Task: estimate the MS0 result for VFePt$_{2}$ (P4/mmm) (remark: doubtful).
Answer: electronic DOS in a window of about ±0.2 eV centered on the Fermi energy 0.439 states/eV per atom, ⟨v$_{F}$⟩ 3.942 10⁵ m/s, spin polarization ratio near the Fermi energy -61.03 % and largest local magnetic moment (spin contribution) 2.983 μ_B

Task: estimate the WC result for CdHgSeTe (Pm) (+1.6% uniaxial strain along [001]).
Answer: strain energy per atom 0.816 meV per atom and uniaxial stress σ (positive in tension) 0.551 GPa